DFT results

When HfTiGe2 (Cmmm) is calculated with MACE-MPA-0 (machine-learned potential) (remark: without LO-TO splitting), the top optical phonon is 261 cm⁻¹.

We ran DFT-PBE on Cu2SnO4 (Fd-3m) and found that its density is 6.250 g/cm³, its mean distance to the nearest neighbour is 2.045 Å, its lattice constant a is 8.700 Å and its mean distance from the Cu site to its 6 nearest neighbours is 2.097 Å.

We ran DFT (r2SCAN) on Mn2FePtPd4 (Pmm2) (remark: not the ground state) and found that its computed band gap is 0.00 eV.

We ran DFT-PBEsol on AlNbO4 (P2_1/c) (at 6 GPa) and found that its lattice constant a is 4.778 Å, its lattice constant b is 4.829 Å, its lattice constant c is 4.787 Å, its density is 5.532 g/cm³, its mean distance to the nearest neighbour is 1.899 Å and its shortest distance from O to its first shell of neighbours is 1.852 Å.

We ran rigid-ion Morse (force field) on MgZnO2 (C2/m) (at 10 GPa) and found that its volume is 8.8 Å³ per atom.

When AlBN2 (P-6m2) is calculated with hybrid DFT (HSE06), the computed smallest direct gap is 4.291 eV.

When Y2O2Te (I4/mmm) is calculated with DFT-PBE, the volume is 19.4 Å³ per atom.

We ran GW (G0W0 from PBE) on MoSeTe (P-6m2) (-2.25% biaxial strain in the (0001) plane) and found that its computed smallest direct gap is 1.117 eV.

We ran DFT-PBE on Cr2PAs (Pmn2_1) (+3% uniaxial strain along [010]) and found that its spin polarisation near the Fermi level is 38.15 %, its largest spin moment on one atom is 1.008 μB and its uniaxial stress, positive in tension is 4.906 GPa.

We ran HSE06@PBE on RbKAu6S4 (Cm) and found that its computed smallest direct gap is 2.320 eV.

When Fe2SSe (P4/nmm) (+3% biaxial strain in the (001) plane) is calculated with rev-vdW-DF2 (remark: doubtful), the density of states within about 0.2 eV of the Fermi level is 0.632 states/eV per atom, the energy relative to the unstrained cell is 17.09 meV/atom and the mean in-plane stress, positive in tension is 5.176 GPa.

We ran PET-MAD-S 1.6 (machine-learned potential) on Nb4CN3 (P-3m1) and found that its volume is 10.9 Å³ per atom.

We ran DFT-PBEsol on Co2Pt3Si10 (I4/mmm) (-1.2% biaxial strain in the (001) plane) and found that its volume is 14.3 Å³ per atom.

We ran PET-OMAD-S (machine-learned potential) on ScInAl2N4 (I-4) and found that its shear modulus (Hill average) is 65.48 GPa, its Young's modulus (Hill average) is 173.4 GPa, its elastic constant C11 is 222.5 GPa, its elastic constant C12 is 142.5 GPa, its elastic constant C13 is 136.8 GPa and its elastic constant C33 is 204.3 GPa.

When SnGeSi14 (P-4m2) is calculated with SevenNet-l3i5 (machine-learned potential), the shear modulus (Hill average) is 42.86 GPa, the Young's modulus (Hill average) is 109.5 GPa, the elastic constant C11 is 142.4 GPa, the elastic constant C12 is 43.08 GPa, the elastic constant C13 is 59.47 GPa and the elastic constant C33 is 128.3 GPa.

We ran DFT (LDA) on Li2NbTaO6 (R3) and found that its density is 5.978 g/cm³, its mean distance to the nearest neighbour is 1.935 Å, its lattice constant a is 5.158 Å, its lattice constant c is 13.88 Å and its mean distance from the Ta site to its 6 nearest neighbours is 1.990 Å.

We ran DFT-PBEsol on a 2D form of MoSe2 (on the lattice of MoS2) and found that its computed smallest direct gap is 1.955 eV.

When Ga2Al3BAs6 (P3m1) (+0.75% shear strain between [11-20] and [1-100]) is calculated with DFT-PBE, the mean distance to the nearest neighbour is 2.386 Å, the shortest distance from Al to its first shell of neighbours is 2.445 Å and the longest distance from Al to its first shell of neighbours is 2.503 Å.

We ran DFT-PBE on KNbO3 (Amm2) and found that its computed smallest direct gap is 3.069 eV.

We ran DFT (LDA) on HfZr2TiS8 (P3m1) and found that its computed smallest direct gap is 0.352 eV.

When Ag6GaAlF12 (R-3m) is calculated with revPBE (remark: doubtful: it includes the strain energy of another functional's geometry), the energy of formation is -1.71 eV per atom.

We ran r²SCAN+D3(BJ) on ZrPtSe4 (P2/m) (at 1 GPa) and found that its volume is 22.7 Å³ per atom.

We ran TPSS on MgAlSe2I (P2/m) (+5.4% shear strain between [001] and [010]) and found that its computed smallest direct gap is 1.587 eV.

When Sc3AlN4 (Pmmm) is calculated with DFT (LDA), the volume is 10.3 Å³ per atom.

When NiRuAl2 (P4/mmm) is calculated with DFT-PBEsol, the lowest optical phonon at the zone centre (negative if imaginary) is 166.9 cm⁻¹.

We ran DFT (LDA) on rock-salt InN (Fm-3m) (on the lattice of HfN) and found that its bulk modulus is 306 GPa. In experiments on unstrained InN (rocksalt, Fm-3m), the bulk modulus is 170 GPa.

When HFeSe2 (Pnnm) (+3% biaxial strain in the (100) plane) is calculated with DFT (LDA), the longest distance from Se to its first shell of neighbours is 1.702 Å and the strain normal to the (100) plane is -2.823 %.

When Na2Ba3Sr3 (R3m) is calculated with SevenNet-0 (machine-learned potential), the volume is 53.6 Å³ per atom.

When a 2D form of SnBiSbSe4 is calculated with DFT-PBE (remark: doubtful), the electron affinity is 5.04 eV.

We ran LDA (VWN) on Au4CuIn2Sn (Pmm2) and found that its density of states within about 0.2 eV of the Fermi level is 0.344 states/eV per atom.

We ran PET-MAD-S 1.6 (machine-learned potential) on GeSi3O8 (C2/m) (at 4 GPa) and found that its volume is 8.0 Å³ per atom.

When rhombohedral LaFeO3 (-4.5% biaxial strain in the (0001) plane, other dimensions held) is calculated with DFT-PBE, the net moment is 0.00 μB per atom. Experimentally, unstrained LaFeO3 (orthorhombic perovskite, Pnma) has a saturation moment per atom of 0.0088 μB (single crystal, in a saturating field, weak ferromagnetic moment of canted antiferromagnet, bulk).